Computed values

At the r2SCAN+rVV10 with HSE06 band edges level, a film of Pnnm CrB4(101) on Fd-3m ZnAl2O4(100) (remark: this method failed a lab check: a barrier's change between two metals on one substrate) shows an n-type Schottky barrier height of 2.08 eV and a p-type Schottky barrier height of 3.96 eV.
According to r2SCAN+rVV10 with HSE06 band edges, a film of Fm-3m Pt(110) on Pnnm RuAs2(010), lattice match 2 (remark: this method failed a lab check: a barrier's change between two metals on one substrate) has an n-type Schottky barrier height of 0.0678 eV and a p-type Schottky barrier height of 0.930 eV.
At the r2SCAN+rVV10 with HSE06 band edges level, a film of P63/mmc Ti(0001) on P-4m2 CdZnTe2(100) [zincblende (110)], lattice match 2 (remark: this method failed a lab check: a barrier's change between two metals on one substrate) shows an n-type Schottky barrier height of 0.257 eV and a p-type Schottky barrier height of 1.27 eV.
According to r2SCAN+rVV10 with HSE06 band edges, a film of Pm-3m NiAl(110) on P63cm YInO3(11-20) (remark: this method failed a lab check: a barrier's change between two metals on one substrate) has an n-type Schottky barrier height of 0.00341 eV and a p-type Schottky barrier height of 3.57 eV.
According to r2SCAN+rVV10 with HSE06 band edges, a film of Fm-3m NdS(100) on Ibam SiS2(010) (remark: this method failed a lab check: a barrier's change between two metals on one substrate; 4f levels left out) has an n-type Schottky barrier height of 0.360 eV and a p-type Schottky barrier height of 3.52 eV.
At the r2SCAN+rVV10 with HSE06 band edges level, a film of P42/mnm TaO2(110) on I41/amd ZrSiO4(110) (remark: this method failed a lab check: a barrier's change between two metals on one substrate) shows an n-type Schottky barrier height of 1.06 eV and a p-type Schottky barrier height of 5.43 eV.
According to r2SCAN+rVV10 with HSE06 band edges, I4/mmm Mn2Au(001) on Pnma P2O5(100) (remark: this method failed a lab check: a barrier's change between two metals on one substrate) has an n-type Schottky barrier height of 1.05 eV and a p-type Schottky barrier height of 6.55 eV.
According to r2SCAN+rVV10 with HSE06 band edges, a film of P63/mmc Dy(0001) on F-43m GaAs(110), lattice match 2 (remark: this method failed a lab check: a barrier's change between two metals on one substrate; 4f levels left out) has an n-type Schottky barrier height of 0.558 eV and a p-type Schottky barrier height of 0.748 eV. Measurements on Dy on GaAs find a Schottky barrier for electrons of 0.85 eV (single crystal, (100) face, n-type, I-V).